Relaxed structures from a DFT study of interstitial Co in Ge4Se3S (P-1)

They can include metastable forms and reference structures, such as a clean host or a free molecule. Learned potentials proposed many of the starting structures, and made any amorphous part.

A periodic cell (CoGe32S8Se24, charge +3), relaxed in r2SCAN+rVV10 with forces of up to 0.13 eV/Å left:
65
Lattice="-11.7588 0.0165 -0.0215 3.5389 -2.9523 -10.8487 -3.7098 -11.5476 0.0072" pbc="T T T"
Ge -11.824 -13.382 -9.639
Ge -6.019 -13.378 -9.539
Ge -3.502 -10.631 -9.486
Ge -0.98 -7.681 -9.533
Ge -6.985 -7.639 -9.498
Se -2.574 -13.785 -9.354
Ge -9.335 -10.476 -9.394
Ge 1.378 -4.77 -9.423
Ge -4.497 -4.696 -9.399
Se -6.999 -5.112 -9.322
Se -6.034 -10.876 -9.22
Se -0.104 -10.885 -9.215
Se -3.516 -8.077 -9.201
Se -1.118 -5.141 -9.216
Se -8.488 -13.74 -9.104
Se -9.471 -7.929 -9.113
S -3.029 -10.983 -7.081
Se -7.767 -2.284 -7.056
Ge -3.039 -13.31 -6.98
S -8.934 -10.817 -7.002
Se -0.695 -8.025 -7.009
Se -6.555 -7.925 -7.013
S -4.057 -5.095 -7.034
S -9.845 -4.896 -6.995
Se -1.741 -2.208 -7.032
Ge -7.407 -4.8 -6.842
Ge -0.614 -10.578 -6.74
Ge -6.527 -10.482 -6.705
Ge -1.663 -4.778 -6.731
Ge -4.08 -7.475 -6.589
Ge -8.922 -13.201 -6.522
Ge -9.988 -7.459 -6.543
Co -9.685 -2.967 -5.677
Ge -10.295 -9.718 -4.204
Ge -3.15 -1.168 -4.188
Ge -4.475 -9.684 -4.141
Ge -7.932 -6.913 -4.122
Ge -2.125 -6.853 -4.111
Ge -5.43 -3.971 -4.126
Ge -10.993 -4.003 -4.026
Ge -8.889 -1.468 -4.047
Se -10.275 -12.305 -3.875
Se -4.391 -12.224 -3.904
Se -5.397 -6.511 -3.88
Se -11.285 -6.415 -3.899
S -7.923 -9.361 -3.831
S -2.066 -9.282 -3.848
S -8.624 -3.803 -3.774
S -3.005 -3.581 -3.827
Se -11.777 -3.519 -1.778
Se -9.505 -0.688 -1.818
Se -10.854 -9.32 -1.719
Se -4.968 -9.342 -1.656
Se -3.6 -0.698 -1.703
Ge -13.359 -9.659 -1.559
Se -8.303 -6.597 -1.568
Se -2.469 -6.451 -1.617
Se -5.804 -3.641 -1.571
Ge -7.506 -9.694 -1.455
Ge -2.597 -3.906 -1.477
Ge -0.246 -1.015 -1.452
Ge -10.828 -6.821 -1.3
Ge -4.989 -6.819 -1.346
Ge -6.04 -1.139 -1.261
Ge -8.135 -4.233 -0.655

A periodic cell (CoGe32S8Se24, charge +3, atomic moments summing to 2 μB), relaxed in r2SCAN+rVV10 with forces of up to 0.14 eV/Å left:
65
Lattice="-11.7588 0.0165 -0.0215 3.5389 -2.9523 -10.8487 -3.7098 -11.5476 0.0072" pbc="T T T"
Ge -4.54 -4.804 -9.763
Ge -11.824 -13.406 -9.634
Ge -5.926 -13.422 -9.53
Ge -3.477 -10.575 -9.487
Ge -1.062 -7.672 -9.54
Ge -6.919 -7.624 -9.47
Ge -9.321 -10.593 -9.433
Ge 1.408 -4.804 -9.42
Se -8.414 -13.882 -9.28
Se -2.541 -13.821 -9.298
Se -0.087 -10.909 -9.263
Se -6.012 -10.885 -9.247
Se -9.411 -8.047 -9.229
Se -3.578 -8.039 -9.222
Se -6.945 -5.086 -9.161
Se -1.117 -5.13 -9.238
Co -5.706 -3.613 -7.426
S -4.039 -5.124 -7.251
S -3.014 -10.914 -7.108
S -8.84 -10.843 -6.981
Se -6.531 -7.973 -6.994
Se -0.667 -8.029 -7.036
S -10.061 -5.152 -7.014
Se -7.686 -2.178 -7.031
Se -1.778 -2.201 -7.048
Ge -2.962 -13.31 -6.797
Ge -0.627 -10.556 -6.766
Ge -1.656 -4.712 -6.755
Ge -6.421 -10.519 -6.731
Ge -9.926 -7.584 -6.718
Ge -4.043 -7.564 -6.744
Ge -8.895 -13.002 -6.055
Ge -7.951 -4.606 -6.058
Ge -12.756 -12.683 -4.264
Ge -4.361 -9.724 -4.16
Ge -10.228 -9.632 -4.191
Ge 0.336 -4.01 -4.167
Ge -2.031 -6.953 -4.147
Ge -7.864 -6.937 -4.126
Ge -5.404 -4.009 -4.066
Ge -3.067 -1.237 -4.112
Se -4.307 -12.294 -3.904
Se -10.21 -12.244 -3.919
Se -11.26 -6.511 -3.878
S -8.966 -3.589 -3.921
S -1.975 -9.382 -3.845
S -7.844 -9.33 -3.83
Se -5.35 -6.517 -3.844
S -3.024 -3.62 -3.81
Se -9.415 -0.704 -1.765
Se -10.768 -9.383 -1.686
Se -4.88 -9.392 -1.66
Se -11.768 -3.604 -1.671
Se -3.527 -0.709 -1.677
Se -8.334 -6.479 -1.649
Se -2.429 -6.492 -1.632
Se -5.915 -3.623 -1.621
Ge -13.29 -9.7 -1.502
Ge -8.43 -3.98 -1.477
Ge -7.4 -9.698 -1.445
Ge -10.864 -6.847 -1.371
Ge -2.528 -3.966 -1.397
Ge -5.99 -1.106 -1.378
Ge -0.151 -1.09 -1.382
Ge -4.925 -6.867 -1.308

A periodic cell (CoGe32S8Se24, charge +1), relaxed in r2SCAN+rVV10 with forces of up to 0.18 eV/Å left:
65
Lattice="-11.7588 0.0165 -0.0215 3.5389 -2.9523 -10.8487 -3.7098 -11.5476 0.0072" pbc="T T T"
Ge -6.911 -7.719 -9.555
Ge -11.775 -13.469 -9.515
Ge -5.825 -13.472 -9.489
Ge -1.087 -7.685 -9.542
Ge -9.362 -10.598 -9.428
Ge -3.528 -10.583 -9.404
Ge -4.442 -4.831 -9.425
Ge 1.386 -4.804 -9.402
Se -6.046 -10.946 -9.269
Se -9.436 -8.07 -9.27
Se -3.594 -8.008 -9.275
Se -6.976 -5.194 -9.259
Se -8.31 -13.83 -9.234
Se -1.122 -5.169 -9.169
Se -2.467 -13.813 -9.062
Se -0.179 -10.953 -9.122
S -8.926 -10.957 -7.088
S -9.863 -5.246 -7.086
S -4.078 -5.12 -7.064
S -3.333 -10.497 -6.968
Se -0.609 -8.064 -6.988
Se -6.508 -8.037 -7.032
Se -7.533 -2.28 -7.046
Se -1.626 -2.239 -6.949
Ge -8.764 -13.372 -6.772
Ge -6.504 -10.571 -6.778
Ge -0.937 -10.486 -6.835
Ge -9.788 -7.647 -6.774
Ge -7.47 -4.823 -6.777
Ge -3.979 -7.601 -6.731
Ge -1.712 -4.769 -6.666
Ge 0.973 -2.14 -6.472
Co -2.324 -11.672 -5.391
Ge -2.966 -1.278 -4.496
Ge -10.286 -9.674 -4.152
Ge -7.914 -6.928 -4.196
Ge -2.048 -6.899 -4.16
Ge -5.387 -3.995 -4.203
Ge -4.448 -9.638 -4.073
Ge 0.45 -3.887 -4.103
Se -10.223 -12.247 -3.869
Se -4.162 -12.175 -3.905
Se -11.282 -6.417 -3.894
S -2.979 -3.659 -3.88
Ge -8.935 -1.112 -3.945
S -2.04 -9.362 -3.811
S -7.91 -9.334 -3.829
Se -5.392 -6.526 -3.844
S -8.916 -3.463 -3.796
Se -3.468 -0.703 -1.851
Se -10.816 -9.285 -1.678
Se -8.353 -6.419 -1.692
Se -5.9 -3.587 -1.69
Se -4.942 -9.344 -1.586
Se -2.484 -6.447 -1.633
Se -11.838 -3.524 -1.636
Se -9.402 -0.616 -1.563
Ge -7.45 -9.764 -1.458
Ge -2.616 -3.886 -1.469
Ge -13.325 -9.595 -1.446
Ge -10.861 -6.753 -1.389
Ge -8.418 -3.903 -1.404
Ge -5.918 -1.074 -1.37
Ge -4.995 -6.796 -1.332
Ge -0.139 -1.033 -1.308

A periodic cell (CoGe32S8Se24, charge +1, atomic moments summing to 1.9 μB), relaxed in r2SCAN+rVV10 with forces of up to 0.18 eV/Å left:
65
Lattice="-11.7588 0.0165 -0.0215 3.5389 -2.9523 -10.8487 -3.7098 -11.5476 0.0072" pbc="T T T"
Ge -3.531 -10.511 -9.584
Ge -1.07 -7.656 -9.566
Ge -11.721 -13.441 -9.514
Ge -5.881 -13.422 -9.546
Ge -6.937 -7.673 -9.541
Ge -9.315 -10.568 -9.449
Ge -4.479 -4.797 -9.43
Ge 1.384 -4.798 -9.422
Se -6.033 -10.9 -9.278
Se -9.445 -8.028 -9.261
Se -3.587 -7.979 -9.3
Se -8.353 -13.803 -9.209
Se -2.473 -13.785 -9.21
Se -0.099 -10.922 -9.222
Se -6.999 -5.152 -9.228
Se -1.13 -5.134 -9.218
S -3.175 -10.733 -7.174
S -8.897 -10.917 -7.082
S -4.043 -5.163 -7.062
S -9.919 -5.128 -7.076
Se -6.51 -8.011 -7.035
Se -0.632 -7.988 -7.033
Se -7.579 -2.236 -7.029
Se -1.716 -2.216 -7.021
Ge -2.978 -13.28 -6.805
Ge -6.488 -10.546 -6.764
Ge -0.694 -10.493 -6.822
Ge -3.987 -7.613 -6.77
Ge -9.852 -7.544 -6.762
Ge -7.518 -4.763 -6.75
Ge -8.8 -13.329 -6.726
Ge -1.678 -4.789 -6.729
Co -2.209 -11.6 -5.211
Ge -2.017 -6.984 -4.208
Ge -7.917 -6.939 -4.169
Ge -5.43 -3.978 -4.152
Ge -11.287 -3.929 -4.169
Ge -3.092 -1.202 -4.182
Ge -10.256 -9.732 -4.146
Ge -4.483 -9.687 -4.074
Se -11.264 -6.48 -3.887
Se -5.393 -6.517 -3.855
Ge -8.859 -1.225 -3.901
Se -10.134 -12.287 -3.812
Se -4.268 -12.211 -3.792
S -2.065 -9.471 -3.818
S -7.881 -9.352 -3.821
S -8.875 -3.577 -3.766
S -3.029 -3.605 -3.825
Se -10.811 -9.35 -1.672
Se -8.354 -6.479 -1.66
Se -2.459 -6.505 -1.7
Se -11.818 -3.584 -1.684
Se -3.493 -0.699 -1.67
Se -4.949 -9.338 -1.593
Se -5.914 -3.607 -1.639
Ge -2.579 -3.967 -1.45
Se -9.376 -0.71 -1.5
Ge -13.31 -9.715 -1.438
Ge -7.455 -9.715 -1.435
Ge -10.871 -6.814 -1.367
Ge -4.971 -6.81 -1.353
Ge -8.432 -3.956 -1.367
Ge -5.973 -1.089 -1.3
Ge -0.129 -1.089 -1.277

A periodic cell (CoGe32S8Se24, charge -1), relaxed in r2SCAN+rVV10 with forces of up to 0.22 eV/Å left:
65
Lattice="-11.7588 0.0165 -0.0215 3.5389 -2.9523 -10.8487 -3.7098 -11.5476 0.0072" pbc="T T T"
Ge -11.792 -13.381 -9.522
Ge -5.85 -13.448 -9.494
Ge -6.915 -7.736 -9.488
Ge -1.043 -7.664 -9.497
Ge -9.396 -10.614 -9.393
Ge -4.456 -4.818 -9.379
Ge 1.37 -4.735 -9.383
Se -5.997 -10.923 -9.315
Ge -3.42 -10.583 -9.304
Se -3.56 -7.987 -9.327
Se -8.347 -13.805 -9.238
Se -9.436 -8.062 -9.232
Se -6.993 -5.195 -9.218
Se -1.136 -5.128 -9.184
Se -2.49 -13.75 -9.057
Se -0.186 -10.919 -9.059
S -8.86 -10.946 -7.084
S -9.912 -5.174 -7.067
S -4.066 -5.119 -7.058
Se -6.432 -8.076 -6.999
Se -0.636 -8.045 -6.982
Se -7.564 -2.264 -7.041
Se -1.672 -2.19 -6.969
S -3.551 -10.455 -6.94
Ge -8.769 -13.322 -6.768
Ge -6.286 -10.626 -6.79
Ge -3.879 -7.769 -6.795
Ge -9.889 -7.586 -6.746
Ge -7.518 -4.794 -6.749
Ge -1.728 -4.733 -6.699
Ge -12.144 -10.638 -6.495
Ge 0.943 -1.971 -6.468
Co -2.323 -11.451 -5.466
Ge -3.036 -1.234 -4.371
Ge -10.222 -9.722 -4.262
Ge -2.001 -7.008 -4.322
Ge -7.876 -6.949 -4.211
Ge -5.4 -4.014 -4.228
Ge 0.401 -3.912 -4.194
Ge -4.471 -9.712 -4.084
Ge -9.006 -1.085 -4.03
Se -10.247 -12.253 -3.889
Se -4.242 -12.234 -3.854
S -2.054 -9.493 -3.907
Se -11.272 -6.474 -3.92
S -3.018 -3.632 -3.86
S -8.983 -3.46 -3.862
S -7.832 -9.337 -3.807
Se -5.375 -6.528 -3.813
Se -3.532 -0.696 -1.766
Se -10.823 -9.32 -1.734
Se -2.452 -6.499 -1.709
Se -8.376 -6.41 -1.715
Se -11.858 -3.561 -1.66
Se -5.962 -3.57 -1.726
Se -4.923 -9.356 -1.56
Se -9.427 -0.644 -1.594
Ge -13.322 -9.636 -1.507
Ge -2.611 -3.967 -1.463
Ge -8.481 -3.895 -1.466
Ge -7.447 -9.731 -1.431
Ge -10.888 -6.795 -1.415
Ge -6 -1.062 -1.371
Ge -4.938 -6.816 -1.293
Ge -0.175 -1.067 -1.294

A periodic cell (CoGe32S8Se24, atomic moments summing to 1.1 μB), relaxed in r2SCAN+rVV10 with forces of up to 0.14 eV/Å left:
65
Lattice="-11.7588 0.0165 -0.0215 3.5389 -2.9523 -10.8487 -3.7098 -11.5476 0.0072" pbc="T T T"
Ge -1.06 -7.626 -9.552
Ge -5.829 -13.454 -9.484
Ge -11.784 -13.413 -9.503
Ge -6.915 -7.691 -9.542
Ge -9.347 -10.599 -9.437
Ge -3.447 -10.57 -9.385
Ge -4.457 -4.82 -9.425
Ge 1.388 -4.758 -9.421
Se -5.987 -10.924 -9.277
Se -9.422 -8.069 -9.253
Se -3.565 -7.981 -9.303
Se -8.327 -13.816 -9.244
Se -0.136 -10.901 -9.18
Se -6.991 -5.163 -9.238
Se -1.126 -5.096 -9.217
Se -2.478 -13.78 -9.06
S -8.868 -10.946 -7.086
S -9.879 -5.192 -7.094
S -4.075 -5.12 -7.077
S -3.198 -10.434 -7.006
Se -6.482 -8.05 -7.039
Se -0.598 -7.941 -7.029
Se -7.554 -2.27 -7.034
Se -1.682 -2.22 -6.96
Ge -8.765 -13.361 -6.77
Ge -6.448 -10.58 -6.788
Ge -0.698 -10.439 -6.754
Ge -9.828 -7.578 -6.767
Ge -3.946 -7.635 -6.767
Ge -7.494 -4.804 -6.756
Ge -1.718 -4.748 -6.719
Ge 0.914 -2.127 -6.459
Co -2.367 -11.681 -5.379
Ge -3.05 -1.257 -4.379
Ge -10.292 -9.698 -4.173
Ge -2.036 -6.952 -4.19
Ge -7.913 -6.935 -4.184
Ge -5.419 -3.995 -4.191
Ge -4.463 -9.699 -4.092
Ge 0.419 -3.931 -4.131
Ge -8.933 -1.165 -4.002
Se -10.198 -12.256 -3.865
Se -11.274 -6.475 -3.894
S -3.022 -3.642 -3.856
Se -4.263 -12.226 -3.832
S -2.049 -9.429 -3.825
S -7.914 -9.34 -3.823
Se -5.392 -6.517 -3.842
S -8.942 -3.531 -3.809
Se -3.521 -0.705 -1.782
Se -10.802 -9.321 -1.679
Se -2.485 -6.483 -1.659
Se -8.369 -6.447 -1.684
Se -5.933 -3.587 -1.688
Se -4.929 -9.358 -1.592
Se -11.842 -3.556 -1.624
Se -9.413 -0.682 -1.576
Ge -13.307 -9.676 -1.456
Ge -2.607 -3.93 -1.454
Ge -7.445 -9.745 -1.447
Ge -10.876 -6.789 -1.383
Ge -8.45 -3.925 -1.422
Ge -5.982 -1.071 -1.355
Ge -4.991 -6.82 -1.324
Ge -0.157 -1.06 -1.279

A periodic cell (CoGe32S8Se24, charge +2, atomic moments summing to 1 μB), relaxed in r2SCAN+rVV10 with forces of up to 0.19 eV/Å left:
65
Lattice="-11.7588 0.0165 -0.0215 3.5389 -2.9523 -10.8487 -3.7098 -11.5476 0.0072" pbc="T T T"
Ge -11.795 -13.396 -9.648
Ge -5.992 -13.391 -9.563
Ge -3.503 -10.625 -9.503
Ge -0.993 -7.693 -9.529
Ge -6.97 -7.646 -9.494
Ge 1.389 -4.814 -9.461
Se -2.547 -13.812 -9.401
Ge -9.338 -10.504 -9.42
Ge -4.499 -4.716 -9.414
Se -6.994 -5.125 -9.284
Se -6.025 -10.886 -9.208
Se -0.102 -10.903 -9.221
Se -3.529 -8.072 -9.207
Se -9.465 -7.957 -9.158
Se -1.109 -5.162 -9.203
Se -8.458 -13.755 -9.135
S -3.021 -10.995 -7.102
S -9.861 -4.993 -7.052
Se -7.732 -2.268 -7.086
Se -1.743 -2.215 -7.052
Ge -3.039 -13.33 -7.035
S -8.93 -10.845 -7.028
Se -0.681 -8.037 -7.007
Se -6.553 -7.936 -7.003
S -4.042 -5.102 -7.042
Ge -7.46 -4.782 -6.793
Ge -0.612 -10.591 -6.739
Ge -6.531 -10.492 -6.687
Ge -1.649 -4.773 -6.723
Ge -8.904 -13.237 -6.574
Ge -9.943 -7.493 -6.608
Ge -4.071 -7.475 -6.585
Co -9.718 -2.973 -5.708
Ge -10.279 -9.732 -4.179
Ge -4.43 -9.703 -4.123
Ge -7.946 -6.877 -4.126
Ge -2.081 -6.889 -4.108
Ge -5.479 -3.945 -4.106
Ge -8.973 -1.284 -4.083
Ge -3.156 -1.137 -4.149
Ge -11.095 -3.991 -4.047
Se -10.241 -12.298 -3.873
Se -4.376 -12.234 -3.858
Se -11.273 -6.459 -3.873
Se -5.41 -6.49 -3.881
S -7.907 -9.329 -3.832
S -2.034 -9.307 -3.8
S -8.724 -3.695 -3.766
S -3.05 -3.547 -3.811
Se -10.823 -9.341 -1.685
Se -4.956 -9.32 -1.656
Se -11.794 -3.534 -1.726
Se -9.473 -0.69 -1.699
Se -3.611 -0.674 -1.678
Se -8.314 -6.565 -1.574
Se -2.476 -6.434 -1.624
Se -5.831 -3.613 -1.56
Ge -13.335 -9.683 -1.477
Ge -7.491 -9.672 -1.458
Ge -2.599 -3.892 -1.464
Ge -4.987 -6.8 -1.359
Ge -0.21 -1.033 -1.386
Ge -10.838 -6.829 -1.308
Ge -6.073 -1.093 -1.321
Ge -8.163 -4.198 -0.682

A periodic cell (CoGe32S8Se24, charge +2, atomic moments summing to 2.7 μB), relaxed in r2SCAN+rVV10:
65
Lattice="-11.7588 0.0165 -0.0215 3.5389 -2.9523 -10.8487 -3.7098 -11.5476 0.0072" pbc="T T T"
Ge -11.815 -13.371 -9.662
Ge -5.966 -13.393 -9.588
Ge -3.495 -10.588 -9.507
Ge -6.976 -7.669 -9.519
Ge -1.008 -7.66 -9.538
Ge 1.335 -4.761 -9.474
Ge -9.35 -10.52 -9.437
Ge -4.496 -4.735 -9.431
Se -2.572 -13.759 -9.332
Se -7.007 -5.135 -9.331
Se -8.437 -13.768 -9.17
Se -6.011 -10.882 -9.22
Se -0.111 -10.894 -9.208
Se -9.466 -7.978 -9.158
Se -3.543 -8.037 -9.225
Se -1.143 -5.14 -9.187
S -3.034 -10.922 -7.097
S -9.829 -5.061 -7.085
Se -7.633 -2.288 -7.125
Se -1.805 -2.194 -7.054
S -8.893 -10.864 -7.044
Se -6.559 -7.954 -7.016
Se -0.689 -8.028 -7.007
S -4.064 -5.097 -7.05
Ge -3.104 -13.251 -6.941
Ge -7.379 -4.847 -6.863
Ge -12.374 -10.559 -6.731
Ge -6.501 -10.504 -6.704
Ge -1.674 -4.749 -6.693
Ge -8.833 -13.245 -6.627
Ge -9.953 -7.553 -6.622
Ge -4.078 -7.479 -6.623
Co -9.61 -3.071 -5.795
Ge -10.254 -9.728 -4.153
Ge -4.387 -9.721 -4.13
Ge -7.917 -6.9 -4.13
Ge -2.048 -6.936 -4.109
Ge -11.329 -3.992 -4.066
Ge -5.478 -3.951 -4.109
Ge -8.97 -1.158 -4.074
Ge -3.133 -1.154 -4.145
Se -4.331 -12.259 -3.86
Se -5.393 -6.494 -3.87
Se -10.203 -12.284 -3.843
S -7.881 -9.33 -3.817
S -1.999 -9.345 -3.781
Se -11.271 -6.486 -3.847
S -3.074 -3.566 -3.804
S -8.948 -3.567 -3.69
Se -10.785 -9.359 -1.659
Se -11.857 -3.564 -1.661
Se -9.464 -0.658 -1.663
Se -3.58 -0.673 -1.664
Se -4.909 -9.353 -1.646
Se -8.326 -6.539 -1.592
Se -2.479 -6.442 -1.625
Se -5.868 -3.62 -1.572
Ge -13.303 -9.67 -1.439
Ge -7.438 -9.677 -1.443
Ge -4.973 -6.828 -1.356
Ge -2.632 -3.905 -1.428
Ge -0.21 -1.048 -1.381
Ge -10.843 -6.841 -1.311
Ge -6.056 -1.09 -1.316
Ge -8.198 -4.171 -0.721

A periodic cell (CoGe32S8Se24, charge +3), relaxed in r2SCAN+rVV10 with forces of up to 0.10 eV/Å left:
65
Lattice="-11.7588 0.0165 -0.0215 3.5389 -2.9523 -10.8487 -3.7098 -11.5476 0.0072" pbc="T T T"
Ge -11.719 -13.429 -9.562
Ge -1.143 -7.745 -9.585
Ge -5.836 -13.305 -9.479
Ge -9.379 -10.585 -9.458
Ge -6.972 -7.639 -9.541
Ge 1.475 -4.865 -9.461
Se -0.148 -10.918 -9.36
Ge -3.614 -10.517 -9.434
Ge -4.5 -4.782 -9.424
Se -8.313 -13.789 -9.313
Se -9.482 -8.055 -9.264
Se -2.425 -13.866 -9.233
Se -3.654 -8.008 -9.205
Se -1.082 -5.199 -9.219
Se -7.025 -5.071 -9.192
Se -6.097 -10.828 -9.002
S -2.97 -10.95 -7.064
Se -0.688 -8.04 -7.06
S -9.936 -5.221 -7.089
S -4.068 -5.074 -7.056
S -9.141 -11.035 -6.98
Ge -0.695 -10.484 -6.994
Se -6.62 -7.863 -7
Se -1.666 -2.184 -7.011
Se -7.491 -2.101 -7.012
Ge -9.894 -7.637 -6.78
Ge -4.968 -1.894 -6.838
Ge 0.867 -1.845 -6.762
Ge -4.07 -7.505 -6.679
Ge -7.587 -4.842 -6.669
Ge -1.707 -4.698 -6.658
Ge -6.692 -10.379 -6.417
Co -10.988 -11.588 -5.665
Ge -4.385 -9.748 -4.195
Ge -8.001 -6.889 -4.198
Ge -5.416 -3.951 -4.15
Ge -3.037 -1.184 -4.174
Ge -10.181 -10.031 -4.057
Ge -2.132 -6.856 -4.146
Ge 0.406 -3.879 -4.138
Ge -8.641 -1.151 -4.041
Se -4.193 -12.288 -3.873
S -7.96 -9.363 -3.896
S -2.049 -9.274 -3.868
Se -5.471 -6.53 -3.891
Se -11.349 -6.433 -3.92
S -3.011 -3.597 -3.864
S -8.898 -3.454 -3.879
Se -9.865 -12.487 -3.692
Se -10.848 -9.334 -1.815
Se -9.343 -0.602 -1.765
Se -4.95 -9.368 -1.728
Se -8.428 -6.404 -1.709
Se -2.547 -6.441 -1.659
Se -11.818 -3.561 -1.671
Ge -13.366 -9.612 -1.551
Se -5.895 -3.703 -1.601
Se -3.371 -0.726 -1.606
Ge -10.924 -6.775 -1.469
Ge -2.608 -3.906 -1.467
Ge -7.415 -9.769 -1.412
Ge -5.066 -6.823 -1.396
Ge -8.45 -3.876 -1.436
Ge -0.128 -1.041 -1.4
Ge -5.689 -1.328 -0.685

A periodic cell (CoGe32S8Se24, charge +3), relaxed in r2SCAN+rVV10 with forces of up to 0.14 eV/Å left:
65
Lattice="-11.7588 0.0165 -0.0215 3.5389 -2.9523 -10.8487 -3.7098 -11.5476 0.0072" pbc="T T T"
Co -6.723 -2.94 -10.665
Ge -5.981 -13.283 -9.817
Ge -6.983 -7.635 -9.701
Ge -3.485 -10.505 -9.481
Ge -1.044 -7.684 -9.519
Ge -9.286 -10.608 -9.419
Ge -4.329 -4.871 -9.358
Ge 1.472 -4.879 -9.396
Se -8.489 -13.875 -9.257
Ge -11.867 -13.34 -9.313
Se -6.034 -10.801 -9.271
Se -9.449 -8.07 -9.257
Se -6.89 -4.972 -9.268
Se -2.468 -13.845 -9.239
Se -0.095 -10.937 -9.212
Se -3.559 -7.988 -9.221
Se -1.04 -5.158 -9.22
Se -1.756 -2.172 -7.225
S -8.888 -10.892 -7.052
S -3.048 -10.898 -7.095
Se -6.533 -7.879 -7.149
S -9.867 -5.193 -7.056
Se -0.628 -8.021 -7.003
S -3.957 -5.131 -7.012
Se -7.59 -2.22 -6.914
Ge -3.022 -13.283 -6.766
Ge -6.49 -10.437 -6.757
Ge -8.765 -13.299 -6.681
Ge -0.663 -10.532 -6.719
Ge -9.838 -7.631 -6.733
Ge -4.001 -7.566 -6.71
Ge -7.51 -4.811 -6.699
Ge -1.582 -4.682 -6.742
Ge -8.722 -1.339 -4.537
Ge -10.22 -9.755 -4.164
Ge -11.234 -3.955 -4.177
Ge -7.927 -6.908 -4.122
Ge -5.381 -3.913 -4.107
Ge -3.033 -1.109 -4.073
Ge -4.386 -9.653 -4.039
Ge -2.037 -6.882 -4.016
S -8.821 -3.69 -3.865
Se -10.007 -12.273 -3.849
S -7.879 -9.332 -3.77
Se -11.281 -6.464 -3.778
Se -5.401 -6.462 -3.841
S -2.982 -3.523 -3.779
Se -4.17 -12.203 -3.73
S -2.009 -9.333 -3.6
Se -9.053 -0.898 -1.727
Se -10.827 -9.329 -1.575
Se -4.929 -9.268 -1.589
Se -8.332 -6.494 -1.626
Se -2.475 -6.397 -1.572
Se -5.881 -3.586 -1.609
Se -11.789 -3.492 -1.608
Se -3.388 -0.659 -1.603
Ge -13.177 -9.977 -1.462
Ge -7.398 -9.661 -1.398
Ge -8.411 -3.935 -1.445
Ge -2.614 -3.841 -1.402
Ge 0.21 -1.106 -1.446
Ge -10.842 -6.767 -1.281
Ge -5.005 -6.732 -1.333
Ge -5.898 -1.072 -1.292

A periodic cell (CoGe32S8Se24, charge +2, atomic moments summing to 1 μB), relaxed in r2SCAN+rVV10 with forces of up to 0.17 eV/Å left:
65
Lattice="-11.7588 0.0165 -0.0215 3.5389 -2.9523 -10.8487 -3.7098 -11.5476 0.0072" pbc="T T T"
Ge -11.706 -13.426 -9.632
Ge -1.122 -7.716 -9.607
Ge -6.944 -7.629 -9.553
Ge -5.817 -13.335 -9.497
Ge -9.326 -10.566 -9.494
Ge -3.546 -10.517 -9.466
Ge 1.474 -4.837 -9.468
Se -0.1 -10.903 -9.413
Ge -4.485 -4.778 -9.427
Se -8.29 -13.792 -9.283
Se -9.452 -8.038 -9.266
Se -2.412 -13.844 -9.235
Se -3.619 -8.01 -9.212
Se -1.085 -5.172 -9.24
Se -7.004 -5.08 -9.2
Se -6.03 -10.85 -9.072
S -2.94 -10.934 -7.088
Se -0.653 -8.019 -7.082
S -9.926 -5.188 -7.097
S -4.047 -5.081 -7.06
Se -7.499 -2.147 -7.09
S -9.062 -10.993 -7.041
Ge -0.657 -10.467 -7.049
Se -6.58 -7.905 -7.02
Se -1.637 -2.181 -7.021
Ge -9.863 -7.601 -6.778
Ge -5 -1.844 -6.802
Ge -2.815 -13.366 -6.744
Ge -4.042 -7.514 -6.677
Ge -7.561 -4.761 -6.684
Ge -1.68 -4.696 -6.677
Ge -6.626 -10.42 -6.522
Co -10.966 -11.542 -5.702
Ge -4.357 -9.723 -4.176
Ge -7.961 -6.912 -4.197
Ge -5.43 -3.91 -4.154
Ge -3.1 -1.148 -4.152
Ge -10.214 -9.879 -4.08
Ge -2.085 -6.869 -4.142
Ge 0.437 -3.914 -4.147
Ge -8.771 -1.122 -4.092
Se -4.243 -12.261 -3.868
S -7.903 -9.362 -3.872
Se -11.311 -6.457 -3.893
Se -5.439 -6.496 -3.899
S -3.032 -3.559 -3.855
S -8.901 -3.489 -3.869
S -2.009 -9.275 -3.829
Se -9.948 -12.404 -3.699
Se -10.785 -9.341 -1.714
Se -4.925 -9.341 -1.711
Se -8.38 -6.418 -1.696
Se -2.519 -6.419 -1.667
Se -11.817 -3.545 -1.686
Se -9.352 -0.625 -1.718
Se -5.907 -3.668 -1.613
Se -3.399 -0.695 -1.596
Ge -13.301 -9.642 -1.504
Ge -8.458 -3.88 -1.456
Ge -2.595 -3.887 -1.472
Ge -7.411 -9.719 -1.444
Ge -10.873 -6.792 -1.417
Ge -5.035 -6.799 -1.405
Ge -0.124 -1.027 -1.395
Ge -5.728 -1.278 -0.732
